Relaxed structures from a DFT study of SiBr adsorbed on Si-terminated Mo3Si(110) precovered with 17.7 Si per nm²

They can include metastable forms and reference structures, such as a clean host or a free molecule. Learned potentials proposed many of the starting structures, and made any amorphous part.

A slab (BrMo48Si49), relaxed in rev-vdW-DF2 with the first 32 atoms held:
98
Lattice="11.9807 0 0 -3.9936 11.2955 0 0 0 25" pbc="T T F"
Si 5.99 0 6
Si 9.984 1.412 6
Si 1.997 2.824 6
Si 5.99 4.236 6
Si -1.997 5.648 6
Si 1.997 7.06 6
Si 5.99 8.472 6
Si -1.997 9.884 6
Mo 0.499 0.706 6.865
Mo 3.494 0.706 6.865
Mo -0.499 3.53 6.865
Mo 8.486 3.53 6.865
Mo 4.493 6.354 6.865
Mo 7.488 6.354 6.865
Mo 0.499 9.178 6.865
Mo 3.494 9.178 6.865
Mo 7.987 0.706 7.729
Mo 5.99 2.118 7.729
Mo 3.994 3.53 7.729
Mo 1.997 4.942 7.729
Mo 0 6.354 7.729
Mo -1.997 7.766 7.729
Mo 7.987 9.178 7.729
Mo 5.99 10.589 7.729
Mo 1.498 2.118 8.594
Mo 10.483 2.118 8.594
Mo 6.489 4.942 8.594
Mo 9.485 4.942 8.594
Mo 2.496 7.766 8.594
Mo 5.491 7.766 8.594
Mo -1.498 10.589 8.594
Mo 1.498 10.589 8.594
Si 0.02 0.013 9.442
Si -0.008 4.232 9.444
Si 3.972 1.393 9.464
Si 7.998 2.847 9.456
Si 3.999 5.658 9.457
Si 7.99 7.046 9.465
Si 0.008 8.491 9.463
Si 3.981 9.868 9.466
Mo 9.453 0.665 10.291
Mo 6.516 0.759 10.28
Mo 5.452 3.464 10.273
Mo 2.53 3.57 10.308
Mo 1.462 6.297 10.295
Mo -1.449 6.42 10.307
Mo -2.513 9.134 10.321
Mo 6.524 9.215 10.289
Mo 1.998 0.701 11.195
Mo 0.029 2.145 11.15
Mo 10.013 3.523 11.171
Mo 8.008 4.935 11.199
Mo 5.998 6.342 11.167
Mo 3.986 7.753 11.195
Mo 1.971 9.171 11.18
Mo -0.001 10.604 11.214
Mo 4.474 10.452 12.143
Mo 7.604 10.706 12.059
Mo 4.413 2.085 12.234
Mo 7.585 2.167 12.16
Mo 0.493 4.842 12.187
Mo 3.537 5.025 12.159
Mo 8.423 7.746 12.18
Mo -0.476 7.832 12.208
Si 5.922 4.111 12.647
Si -1.915 5.711 12.646
Si 6.127 0.117 12.7
Si 9.955 1.228 12.731
Si 1.893 6.997 12.678
Si 6.094 8.583 12.682
Si 2.012 2.864 12.761
Si -2.044 9.787 12.8
Si 7.242 5.963 13.507
Si 0.702 9.661 13.543
Si 3.268 0.433 13.638
Si 0.435 1.139 13.639
Si -0.967 3.202 13.595
Si 4.79 6.611 13.555
Si 3.12 8.978 13.577
Si 8.626 3.836 13.709
Si 2.13 5.225 14.345
Si 8.207 0.608 14.384
Si 6.052 2.007 14.358
Si 3.924 3.589 14.431
Si 7.943 9.708 14.428
Si 5.5 9.878 14.646
Si -1.432 6.506 14.777
Si 6.168 4.341 15.146
Si 8.322 7.429 15.056
Si 0.067 4.521 15.194
Si 1.746 2.479 15.31
Si 2.16 7.462 15.277
Si -0.177 8.381 15.298
Si 2.016 11.064 15.294
Si -1.788 10.422 15.357
Si 4.517 7.852 15.598
Si 6.411 6.479 16.258
Br 6.784 6.378 18.497

A slab (BrMo48Si49), relaxed in rev-vdW-DF2 with the first 32 atoms held:
98
Lattice="11.9807 0 0 -3.9936 11.2955 0 0 0 25" pbc="T T F"
Si 5.99 0 6
Si 9.984 1.412 6
Si 1.997 2.824 6
Si 5.99 4.236 6
Si -1.997 5.648 6
Si 1.997 7.06 6
Si 5.99 8.472 6
Si -1.997 9.884 6
Mo 0.499 0.706 6.865
Mo 3.494 0.706 6.865
Mo -0.499 3.53 6.865
Mo 8.486 3.53 6.865
Mo 4.493 6.354 6.865
Mo 7.488 6.354 6.865
Mo 0.499 9.178 6.865
Mo 3.494 9.178 6.865
Mo 7.987 0.706 7.729
Mo 5.99 2.118 7.729
Mo 3.994 3.53 7.729
Mo 1.997 4.942 7.729
Mo 0 6.354 7.729
Mo -1.997 7.766 7.729
Mo 7.987 9.178 7.729
Mo 5.99 10.589 7.729
Mo 1.498 2.118 8.594
Mo 10.483 2.118 8.594
Mo 6.489 4.942 8.594
Mo 9.485 4.942 8.594
Mo 2.496 7.766 8.594
Mo 5.491 7.766 8.594
Mo -1.498 10.589 8.594
Mo 1.498 10.589 8.594
Si -0.011 4.232 9.44
Si 3.986 9.858 9.446
Si 0.006 0.008 9.462
Si 3.975 1.39 9.472
Si 7.993 2.845 9.455
Si 4.014 5.648 9.462
Si 7.975 7.045 9.468
Si -0.001 8.491 9.452
Mo 9.445 0.666 10.289
Mo 6.526 0.763 10.281
Mo 5.464 3.475 10.294
Mo 2.537 3.573 10.301
Mo 1.476 6.31 10.285
Mo -1.481 6.418 10.3
Mo -2.559 9.137 10.307
Mo 6.529 9.217 10.312
Mo 9.973 3.537 11.147
Mo 1.984 9.156 11.143
Mo 1.97 0.707 11.218
Mo -0.008 2.13 11.155
Mo 7.983 4.935 11.211
Mo 6.01 6.36 11.215
Mo 3.974 7.723 11.179
Mo -0.01 10.588 11.217
Mo 0.413 4.831 12.069
Mo -0.465 7.801 12.128
Mo 4.443 10.46 12.082
Mo 4.399 2.054 12.187
Mo 3.561 5.041 12.182
Mo 8.405 7.753 12.238
Mo 7.566 2.139 12.263
Mo 7.519 10.709 12.253
Si 6.062 0.102 12.66
Si 9.935 1.324 12.703
Si 2.018 2.977 12.741
Si 5.925 4.119 12.709
Si -1.95 5.777 12.699
Si 1.84 6.91 12.719
Si 6.004 8.539 12.719
Si -1.985 9.764 12.685
Si 3.248 8.863 13.51
Si 0.84 9.467 13.484
Si 3.318 0.387 13.614
Si 0.636 1.16 13.625
Si -0.839 3.222 13.593
Si 7.463 5.823 13.643
Si 8.787 3.731 13.717
Si 5.05 6.43 13.665
Si 8.038 0.536 14.336
Si 5.954 10.49 14.341
Si 5.925 2.237 14.398
Si 3.79 3.488 14.413
Si 8.39 9.568 14.405
Si 2.778 5.769 14.619
Si 0.626 4.747 14.752
Si -1.13 6.358 14.841
Si 5.923 8.205 15.228
Si 1.88 11.2 15.157
Si 8.298 7.367 15.257
Si -0.335 8.521 15.282
Si 1.636 2.586 15.372
Si 6.011 4.484 15.353
Si -1.673 10.547 15.493
Si 3.597 7.79 15.622
Si 1.74 9.113 16.367
Br 1.586 9.304 18.62

A slab (BrMo48Si49), relaxed in rev-vdW-DF2 with the first 32 atoms held:
98
Lattice="11.9807 0 0 -3.9936 11.2955 0 0 0 25" pbc="T T F"
Si 5.99 0 6
Si 9.984 1.412 6
Si 1.997 2.824 6
Si 5.99 4.236 6
Si -1.997 5.648 6
Si 1.997 7.06 6
Si 5.99 8.472 6
Si -1.997 9.884 6
Mo 0.499 0.706 6.865
Mo 3.494 0.706 6.865
Mo -0.499 3.53 6.865
Mo 8.486 3.53 6.865
Mo 4.493 6.354 6.865
Mo 7.488 6.354 6.865
Mo 0.499 9.178 6.865
Mo 3.494 9.178 6.865
Mo 7.987 0.706 7.729
Mo 5.99 2.118 7.729
Mo 3.994 3.53 7.729
Mo 1.997 4.942 7.729
Mo 0 6.354 7.729
Mo -1.997 7.766 7.729
Mo 7.987 9.178 7.729
Mo 5.99 10.589 7.729
Mo 1.498 2.118 8.594
Mo 10.483 2.118 8.594
Mo 6.489 4.942 8.594
Mo 9.485 4.942 8.594
Mo 2.496 7.766 8.594
Mo 5.491 7.766 8.594
Mo -1.498 10.589 8.594
Mo 1.498 10.589 8.594
Si -0.007 4.239 9.448
Si -0.001 0.006 9.457
Si 3.975 1.39 9.464
Si 8.001 2.84 9.454
Si 4.009 5.663 9.461
Si 7.974 7.041 9.461
Si 0.007 8.486 9.463
Si 3.985 9.86 9.46
Mo 9.451 0.656 10.298
Mo 6.525 0.751 10.283
Mo 5.463 3.473 10.283
Mo 2.54 3.593 10.284
Mo 1.469 6.299 10.304
Mo -1.458 6.402 10.304
Mo -2.536 9.152 10.307
Mo 6.506 9.216 10.31
Mo 0.017 2.152 11.132
Mo 1.968 0.69 11.186
Mo 10.002 3.54 11.18
Mo 7.988 4.913 11.182
Mo 5.988 6.331 11.206
Mo 3.99 7.738 11.208
Mo 2 9.174 11.177
Mo -0.022 10.578 11.198
Mo 8.409 7.659 12.078
Mo 4.423 2.054 12.154
Mo 7.578 2.149 12.197
Mo 0.482 4.862 12.217
Mo 3.55 5.027 12.212
Mo -0.511 7.848 12.16
Mo 4.448 10.466 12.16
Mo 7.531 10.702 12.184
Si 6.071 0.121 12.7
Si 9.96 1.326 12.69
Si 2.062 2.911 12.669
Si 5.923 4.117 12.718
Si -1.896 5.723 12.69
Si 1.847 7.043 12.684
Si 6.113 8.529 12.753
Si -2.132 9.71 12.791
Si 3.205 0.414 13.526
Si 0.497 1.259 13.543
Si 0.784 9.54 13.453
Si -0.969 3.283 13.649
Si 7.305 5.917 13.597
Si 3.269 8.872 13.607
Si 8.627 3.83 13.708
Si 4.832 6.605 13.655
Si 5.947 2.107 14.343
Si 8.236 0.741 14.377
Si 3.883 3.526 14.401
Si 2.17 5.417 14.38
Si 5.914 10.364 14.418
Si 8.153 7.905 14.722
Si -3.603 10.304 14.706
Si -1.754 6.774 14.778
Si 1.674 2.674 15.183
Si 0.108 4.653 15.24
Si 0.022 8.217 15.222
Si 2.067 11.125 15.198
Si 6.061 4.368 15.313
Si 5.788 8.055 15.394
Si 2.4 7.587 15.468
Si -0.269 10.618 15.635
Si 1.675 0.462 16.155
Br 0.965 0.37 18.313

A slab (BrMo48Si49), relaxed in rev-vdW-DF2 with the first 32 atoms held:
98
Lattice="11.9807 0 0 -3.9936 11.2955 0 0 0 25" pbc="T T F"
Si 5.99 0 6
Si 9.984 1.412 6
Si 1.997 2.824 6
Si 5.99 4.236 6
Si -1.997 5.648 6
Si 1.997 7.06 6
Si 5.99 8.472 6
Si -1.997 9.884 6
Mo 0.499 0.706 6.865
Mo 3.494 0.706 6.865
Mo -0.499 3.53 6.865
Mo 8.486 3.53 6.865
Mo 4.493 6.354 6.865
Mo 7.488 6.354 6.865
Mo 0.499 9.178 6.865
Mo 3.494 9.178 6.865
Mo 7.987 0.706 7.729
Mo 5.99 2.118 7.729
Mo 3.994 3.53 7.729
Mo 1.997 4.942 7.729
Mo 0 6.354 7.729
Mo -1.997 7.766 7.729
Mo 7.987 9.178 7.729
Mo 5.99 10.589 7.729
Mo 1.498 2.118 8.594
Mo 10.483 2.118 8.594
Mo 6.489 4.942 8.594
Mo 9.485 4.942 8.594
Mo 2.496 7.766 8.594
Mo 5.491 7.766 8.594
Mo -1.498 10.589 8.594
Mo 1.498 10.589 8.594
Si -0.006 4.232 9.443
Si 0.011 0.015 9.466
Si 3.975 1.396 9.467
Si 7.99 2.84 9.458
Si 4.012 5.649 9.457
Si 7.978 7.043 9.464
Si 0.006 8.488 9.459
Si 3.978 9.857 9.453
Mo 9.457 0.659 10.29
Mo 6.524 0.752 10.292
Mo 5.464 3.474 10.296
Mo 2.538 3.567 10.3
Mo 1.478 6.315 10.3
Mo -1.478 6.418 10.299
Mo -2.555 9.137 10.3
Mo 6.538 9.229 10.29
Mo 9.977 3.532 11.145
Mo 1.969 0.703 11.222
Mo -0.007 2.129 11.165
Mo 7.988 4.936 11.215
Mo 6.015 6.356 11.189
Mo 3.984 7.721 11.172
Mo 1.979 9.143 11.19
Mo -0.008 10.6 11.184
Mo 0.41 4.832 12.07
Mo 4.44 10.466 12.087
Mo 4.425 2.039 12.193
Mo 7.573 2.153 12.228
Mo 3.56 5.016 12.166
Mo 8.412 7.742 12.226
Mo -0.445 7.796 12.15
Mo 7.521 10.706 12.291
Si 6.088 0.086 12.702
Si 9.932 1.317 12.713
Si 2.013 2.975 12.745
Si 5.915 4.141 12.711
Si -1.961 5.772 12.685
Si 6.057 8.573 12.668
Si -1.979 9.749 12.666
Si 1.839 6.891 12.77
Si 4.91 6.605 13.545
Si 3.31 8.795 13.5
Si 0.709 9.578 13.457
Si 3.252 0.424 13.601
Si 0.609 1.173 13.647
Si -0.87 3.232 13.598
Si 7.377 5.862 13.637
Si 8.751 3.769 13.702
Si 8.049 0.575 14.327
Si 6.002 2.27 14.381
Si 3.819 3.461 14.407
Si 8.449 9.583 14.431
Si 5.906 10.432 14.37
Si 0.656 4.71 14.739
Si 2.831 5.72 14.665
Si -1.121 6.287 14.816
Si 8.286 7.376 15.238
Si 5.902 8.123 15.21
Si -0.23 8.4 15.233
Si 1.885 11.245 15.208
Si 1.66 2.558 15.38
Si 6.035 4.476 15.352
Si -1.537 10.485 15.511
Si 2.135 8.877 15.617
Si 3.852 7.304 16.185
Br 3.855 6.639 18.354

A slab (Mo48Si48), relaxed in rev-vdW-DF2 with the first 32 atoms held:
96
Lattice="11.9807 0 0 -3.9936 11.2955 0 0 0 25" pbc="T T F"
Si 5.99 0 6
Si 9.984 1.412 6
Si 1.997 2.824 6
Si 5.99 4.236 6
Si -1.997 5.648 6
Si 1.997 7.06 6
Si 5.99 8.472 6
Si -1.997 9.884 6
Mo 0.499 0.706 6.865
Mo 3.494 0.706 6.865
Mo -0.499 3.53 6.865
Mo 8.486 3.53 6.865
Mo 4.493 6.354 6.865
Mo 7.488 6.354 6.865
Mo 0.499 9.178 6.865
Mo 3.494 9.178 6.865
Mo 7.987 0.706 7.729
Mo 5.99 2.118 7.729
Mo 3.994 3.53 7.729
Mo 1.997 4.942 7.729
Mo 0 6.354 7.729
Mo -1.997 7.766 7.729
Mo 7.987 9.178 7.729
Mo 5.99 10.589 7.729
Mo 1.498 2.118 8.594
Mo 10.483 2.118 8.594
Mo 6.489 4.942 8.594
Mo 9.485 4.942 8.594
Mo 2.496 7.766 8.594
Mo 5.491 7.766 8.594
Mo -1.498 10.589 8.594
Mo 1.498 10.589 8.594
Si -0.008 4.231 9.43
Si 0.007 0.008 9.463
Si 3.975 1.389 9.47
Si 7.986 2.834 9.455
Si 4.009 5.657 9.464
Si 7.973 7.051 9.465
Si 0.006 8.488 9.454
Si 3.982 9.852 9.454
Mo 6.517 0.742 10.296
Mo 9.454 0.658 10.289
Mo 5.464 3.483 10.292
Mo 2.533 3.574 10.293
Mo 1.476 6.312 10.285
Mo -1.474 6.422 10.298
Mo -2.544 9.145 10.308
Mo 6.526 9.217 10.313
Mo 9.981 3.533 11.13
Mo 1.974 0.698 11.211
Mo -0.002 2.124 11.157
Mo 7.989 4.94 11.189
Mo 6.004 6.343 11.197
Mo 3.984 7.724 11.202
Mo 1.983 9.148 11.173
Mo -0.004 10.569 11.208
Mo 0.407 4.83 12.048
Mo 4.412 2.037 12.145
Mo 4.431 10.467 12.081
Mo 7.57 2.153 12.182
Mo 3.57 5.028 12.173
Mo -0.457 7.796 12.154
Mo 8.413 7.753 12.188
Mo 7.514 10.714 12.244
Si 6.037 0.083 12.733
Si 9.923 1.331 12.712
Si 2.019 2.988 12.743
Si 5.922 4.109 12.728
Si -1.975 5.749 12.669
Si 1.851 6.911 12.725
Si 6.029 8.539 12.727
Si -1.956 9.748 12.715
Si 3.278 0.433 13.581
Si 0.637 1.166 13.625
Si -0.891 3.243 13.586
Si 7.339 5.901 13.614
Si 3.265 8.876 13.566
Si 0.85 9.449 13.581
Si 8.707 3.778 13.687
Si 4.914 6.548 13.682
Si 8.013 0.576 14.309
Si 5.923 10.492 14.333
Si 5.92 2.129 14.354
Si 3.821 3.525 14.389
Si 8.371 9.594 14.391
Si 2.746 5.8 14.639
Si 0.558 4.763 14.733
Si -1.1 6.504 14.71
Si 8.362 7.374 15.171
Si 5.942 8.198 15.237
Si 1.641 2.624 15.346
Si 6.039 4.391 15.316
Si 1.931 11.171 15.325
Si -1.591 10.445 15.389
Si -0.099 8.485 15.476
Si 3.547 7.858 15.726
